[phonons alone in PBEsol, with the spins held in order, at 300 K] Co24Pt5 (I-43m): phonon-limited electron MFP at 300 K = 28.9 nm, intrinsic (phonon-limited) resistivity ρ at 300 K = 11.39 micro-ohm cm
[phonons alone in PBEsol, with the spins held in order, at 300 K] orthorhombic FePt5Ga2 (Cmmm, no. 65): phonon-limited electron MFP at 300 K = 5.9 nm, intrinsic (phonon-limited) resistivity ρ at 300 K = 59.28 micro-ohm cm
[phonons alone in PBEsol, with the spins held in order, at 300 K] orthorhombic HfFe6Ga6 (Immm, no. 71): phonon-limited electron MFP at 300 K = 4.8 nm, intrinsic (phonon-limited) resistivity ρ at 300 K = 43.70 micro-ohm cm
[phonons alone in PBEsol, with the spins held in order, at 300 K] L10 MnGa (P4/mmm, no. 123) (remark: relaxed again to a c axis 6% shorter than its try's): phonon-limited electron MFP at 300 K = 8.7 nm, intrinsic (phonon-limited) resistivity ρ at 300 K = 19.60 micro-ohm cm
[phonons alone in PBEsol, with the spins held in order, at 300 K] tetragonal LuFe4Al8 (I4/mmm, no. 139): phonon-limited electron MFP at 300 K = 10.4 nm, intrinsic (phonon-limited) resistivity ρ at 300 K = 21.50 micro-ohm cm
[phonons alone in PBEsol, with the spins held in order, at 300 K] tetragonal ScMn4Ga4Al4 (I4/mmm, no. 139): phonon-limited electron MFP at 300 K = 4.6 nm, intrinsic (phonon-limited) resistivity ρ at 300 K = 45.58 micro-ohm cm
[phonons alone in PBEsol, with the spins held in order, at 300 K] Mn7Ni9 (I4/mmm): phonon-limited electron MFP at 300 K = 13.3 nm, intrinsic (phonon-limited) resistivity ρ at 300 K = 20.64 micro-ohm cm
[phonons alone in PBEsol, with the spins held in order, at 300 K] orthorhombic NbMnB3 (Cmcm, no. 63): phonon-limited electron MFP at 300 K = 10.5 nm, intrinsic (phonon-limited) resistivity ρ at 300 K = 21.57 micro-ohm cm